La3Y2NpN6 (C2/m)
functional: r2SCAN
formation energy: -1.68 eV/atom

La3Ag4In4 (Immm)
functional: r2SCAN
formation energy: -0.42 eV/atom

LiCa2NS (P4/mmm)
functional: r2SCAN
formation energy: -1.42 eV/atom

monoclinic HfZr$_2$Ni$_3$PdAs$_4$ (Pm)
functional: r2SCAN
formation energy: -0.85 eV/atom

Cu2Nb3S6 (P3m1)
functional: r²SCAN+rVV10
formation energy: -1.01 eV/atom

rhombohedral K$_3$Tb$_3$HfS$_8$ (R-3m)
functional: r²SCAN+rVV10
formation energy: -2.12 eV/atom

C7H4AgBrO3 (P21/c, monoclinic)
functional: r²SCAN+rVV10
formation energy: -0.32 eV/atom

orthorhombic Pt$_2$RhGa (Fmmm)
functional: r2SCAN
formation energy: -0.44 eV/atom

ScNi3P2 (C2/m)
functional: r2SCAN
formation energy: -0.95 eV/atom

orthorhombic phosphorus tribromide (Pnma)
functional: r²SCAN+rVV10
formation energy: -0.40 eV/atom

monoclinic Rb$_3$LiCe$_2$Se$_6$ (C2/m)
functional: r²SCAN+rVV10
formation energy: -1.70 eV/atom

monoclinic Tl$_3$MnSn$_2$Se$_6$ (C2/m)
functional: r²SCAN+rVV10
formation energy: -0.55 eV/atom